Formula, Case, Method, Remark, Isotropic hyperfine parameter a(⁶⁹Ga) [MHz], Dipolar hyperfine coupling T(⁶⁹Ga) (A∥ = A_iso + 2T) [MHz]
alpha-GaN, "germanium at the gallium position next to iron at the gallium position, charge +1, spin 5/2, about Cs symmetry, nucleus: Ga with 4 N at 1.94 to 1.95 Å, 3.19 Å from the atom with the most spin, mean of 2 alike", PBEsol on HSE06 geometries, the isotropic part lacks core polarization, 10.0, 1.29
beta-Ga2O3, "lithium in an interstitial position next to nitrogen at the oxygen position, charge +1, spin 1/2, on the O site with 3 Ga at a mean 1.87 Å, about C1 symmetry, nucleus: Ga with 3 O at 1.83 to 1.86 Å and 1 N at 1.89 Å, 1.89 Å from the atom with the most spin", DD-PBE0 on HSE06 geometries, the isotropic part lacks core polarization, -125, 2.94